Simulation summary

PET-OMAD-S (machine-learned potential) predicts that BaPCl [Cc] (biaxial ε_∥ = -1%, (001) plane) has an E_strained − E_unstrained of 0.850 meV per atom and a mean in-plane stress σ_∥ (positive = tensile) of -0.466 GPa.
MACE-MPA-0+D3(BJ) (machine-learned potential) predicts that TiSnS4 [P3m1] (biaxial ε_∥ = +1%, (0001) plane) has an E_strained − E_unstrained of 2.129 meV per atom and a mean in-plane stress σ_∥ (positive = tensile) of 1.617 GPa.
PBE+D3(BJ) gives MoW3S8 [R3m] (biaxial ε_∥ = -2.25%, (0001) plane) an E_strained − E_unstrained of 17.40 meV per atom and a mean in-plane stress σ_∥ (positive = tensile) of -7.248 GPa.
PET-MAD-S 1.6 (machine-learned potential) gives HgZn3Te4 [Amm2] (-2% strain applied along the [010] axis) an E_strained − E_unstrained of 2.183 meV per atom and a uniaxial stress (+ tensile, − compressive) of -1.150 GPa.
SevenNet-0 (machine-learned potential) gives Zr4ZnGeC2 [P-6m2] (+2.4% strain applied along the [11-20] axis) an E_strained − E_unstrained of 3.489 meV per atom and a uniaxial stress (+ tensile, − compressive) of 2.759 GPa.
DFT-PBEsol predicts that Cu3In2AlO6 [P-3m1] (+1% biaxial strain in the (10-10) plane, other dimensions held) has an E_strained − E_unstrained of 2.769 meV per atom and a mean in-plane stress σ_∥ (positive = tensile) of 3.882 GPa.
DFT-PBE predicts that antifluorite Na2S (+1.6% biaxial strain in (001), no Poisson relaxation) has an E_strained − E_unstrained of 2.170 meV per atom and a mean in-plane stress σ_∥ (positive = tensile) of 1.047 GPa.
PET-OMat-S+D3(BJ) (machine-learned potential) gives rutile GeO2 (-1% strain applied along the [001] axis) an E_strained − E_unstrained of 1.201 meV per atom and a uniaxial stress (+ tensile, − compressive) of -4.083 GPa.
SevenNet-0+D3(BJ) (machine-learned potential) gives Al2AsPO8 [P222] (-2.4% biaxial strain in (100), no Poisson relaxation) an E_strained − E_unstrained of 5.729 meV per atom and a mean in-plane stress σ_∥ (positive = tensile) of -2.797 GPa.
PET-OMat-S (machine-learned potential) predicts that CeCu3GaAl [P2/m] (+2.4% biaxial strain in (010), no Poisson relaxation) has an E_strained − E_unstrained of 11.26 meV per atom and a mean in-plane stress σ_∥ (positive = tensile) of 4.295 GPa.
MACE-MPA-0 (machine-learned potential) gives BaCaTi2O6 [P4mm] (biaxial ε_∥ = +1%, (001) plane) an E_strained − E_unstrained of 1.688 meV per atom and a mean in-plane stress σ_∥ (positive = tensile) of 2.187 GPa.
PBE+D3(BJ) predicts that MgZnO2 [P3m1] (+2.4% biaxial strain in the (0001) plane) has an E_strained − E_unstrained of 7.482 meV per atom and a mean in-plane stress σ_∥ (positive = tensile) of 3.987 GPa.
GFN1-xTB (tight binding) predicts that Mo4S3Se5 [P3m1] (+1.6% biaxial strain in the (0001) plane) (remark: doubtful: it relaxed to a cell whose proportions differ from the given one's by over 8%) has an E_strained − E_unstrained of 4.952 meV per atom and a mean in-plane stress σ_∥ (positive = tensile) of 2.496 GPa.
GFN1-xTB (tight binding) gives NbRu3O8 [Cmmm] (biaxial ε_∥ = +2%, (100) plane) an E_strained − E_unstrained of 7.864 meV per atom and a mean in-plane stress σ_∥ (positive = tensile) of 5.817 GPa.
DFT (LDA) predicts that BaSnO2 [P4mm] (biaxial ε_∥ = -2.25%, (001) plane) (remark: doubtful: it relaxed to a cell whose proportions differ from the given one's by over 8%) has an E_strained − E_unstrained of 6.298 meV per atom and a mean in-plane stress σ_∥ (positive = tensile) of -2.544 GPa.
RPBE predicts that LiBaAs [P-6m2] (-2.4% biaxial strain in the (0001) plane) has an E_strained − E_unstrained of 9.163 meV per atom and a mean in-plane stress σ_∥ (positive = tensile) of -2.219 GPa.
MACE-MPA-0 (machine-learned potential) gives Ta3W3N4 [P4mm] (-1% uniaxial strain along [110]) an E_strained − E_unstrained of 1.680 meV per atom and a uniaxial stress (+ tensile, − compressive) of -4.623 GPa.
DFT-PBEsol predicts that TiGeO4 [Cmmm] (-0.5% biaxial strain in the (010) plane) has an E_strained − E_unstrained of 1.189 meV per atom and a mean in-plane stress σ_∥ (positive = tensile) of -3.338 GPa.
GFN1-xTB (tight binding) gives InAl4P5 [R3m] (-2% strain applied along the [0001] axis) an E_strained − E_unstrained of 3.176 meV per atom and a uniaxial stress (+ tensile, − compressive) of -2.266 GPa.
GFN1-xTB (tight binding) gives ZrTi3O8 [C222] (-3% uniaxial strain along [001]) an E_strained − E_unstrained of 4.933 meV per atom and a uniaxial stress (+ tensile, − compressive) of -4.809 GPa.
SevenNet-0 (machine-learned potential) gives rocksalt TiN [Fm-3m] (-3.6% strain along [111], no Poisson relaxation) an E_strained − E_unstrained of 16.92 meV per atom and a uniaxial stress (+ tensile, − compressive) of -16.06 GPa.
PET-OMat-S (machine-learned potential) predicts that GaAlO3 [Cm] (biaxial ε_∥ = -0.75%, (001) plane) has an E_strained − E_unstrained of 1.270 meV per atom and a mean in-plane stress σ_∥ (positive = tensile) of -2.637 GPa.
DFT-PBEsol predicts that NbNi9Al2 [P4/mmm] (+0.75% strain applied along the [100] axis) has an E_strained − E_unstrained of 0.319 meV per atom and a uniaxial stress (+ tensile, − compressive) of 1.373 GPa.
DFT-PBE predicts that Sn2Pb3Si3 [Pm] (-2.4% biaxial strain in (001), no Poisson relaxation) (remark: doubtful) has an E_strained − E_unstrained of 9.502 meV per atom.